{"compound": "tetragonal KAgC2", "space_group": "No. 123", "method": "DD-r2SCANH", "computed largest eigenvalue gap in the neighborhood of the Fermi level [eV]": 4.477, "computed HOMO-LUMO energy gap ΔE_HL [eV]": 4.477}
{"compound": "trigonal La3Co2In4", "space_group": "No. 143", "system": "Hg_In (next to 3 In and 6 La), 1 in 12", "method": "r2SCAN+SOC", "substitution energy E_sub [eV]": -0.32}
{"compound": "wolframite-type ScTaO4", "method": "DFT-LDA", "computed largest eigenvalue gap in the neighborhood of the Fermi level [eV]": 4.035, "computed HOMO-LUMO energy gap ΔE_HL [eV]": 4.035}
{"compound": "orthorhombic Ta2Nb2Ir", "space_group": "No. 69", "method": "GGA-PBEsol", "remark": "doubtful: it relaxed to a cell whose proportions differ from the given one's by over 8%", "average DOS within approximately ±0.4 eV of the Fermi level [states/eV per atom]": 0.661}
{"compound": "monoclinic Au2Ag7Ga2", "space_group": "No. 12", "system": "(0 1 0) surface, 12.0 Å film", "method": "r²SCAN", "surface energy per unit area [J m-2]": 1.12}
{"compound": "orthorhombic HfTiNbSi6", "space_group": "No. 44", "system": "(1 1 0) surface, 9.1 Å film", "method": "GGA-PBEsol", "surface energy per unit area [J m-2]": 1.70}
{"compound": "wurtzite InN", "space_group": "P63mc", "system": "(10-10) surface, 12.3 Å film", "method": "DFT-LDA", "remark": "doubtful: it includes the strain energy of another functional's geometry", "surface energy per unit area [J m-2]": 1.45}
{"compound": "CaCd3O4", "space_group": "P4/mmm", "system": "neutral Ca vacancy, 32-atom cell, from the pure elements", "method": "r²SCAN", "energy of formation [eV]": 9.10}
{"compound": "tetragonal V6Ga2C", "space_group": "No. 139", "system": "(1 0 1) surface, 4.4 Å film", "method": "PBEsol+DMFT", "maximum dynamically screened moment of a d shell in the paramagnetic state [μB]": 0.591, "largest instantaneous d-shell magnetic moment [μB]": 2.023, "m*/m_band": 1.475}
{"compound": "tetragonal SrScHfPt2", "space_group": "No. 119", "system": "(1 0 0) surface, 4.5 Å film", "method": "HSE", "work function φ [eV]": 2.98}
{"compound": "orthorhombic K2MgH3F", "space_group": "No. 71", "system": "(0 0 1) surface, 13.3 Å film", "method": "r2SCAN+D4", "remark": "doubtful", "computed electronic band gap [eV]": 3.61}
{"compound": "orthorhombic La2OSe2", "space_group": "No. 72", "method": "GGA-PBEsol", "computed largest eigenvalue gap in the neighborhood of the Fermi level [eV]": 0.611, "computed HOMO-LUMO energy gap ΔE_HL [eV]": 0.611}
{"compound": "cubic VIrCoGa", "space_group": "No. 216", "system": "Au_Co, 1 in 8", "method": "TM", "remark": "doubtful: it includes the strain energy of another functional's geometry", "substitution energy E_sub [eV]": 1.78}
{"compound": "KNaLi4Ag2I8", "space_group": "Cm", "method": "r²SCAN", "m_e* [m0]": 0.37}
{"compound": "IrWO5", "space_group": "Pm", "system": "P substituting for O (next to 1 Ir and 1 W), 1 in 20", "method": "r²SCAN", "average DOS within approximately ±0.4 eV of the Fermi level [states/eV per atom]": 0.282}
{"compound": "SC16 GaAs", "system": "Sc_Ga, 1 in 16", "measured": "undoped GaAs (phase not stated): band gap 1.42 eV (298 K, direct, intrinsic)", "method": "HSE", "computed largest eigenvalue gap in the neighborhood of the Fermi level [eV]": 0.398, "computed HOMO-LUMO energy gap ΔE_HL [eV]": 0.398}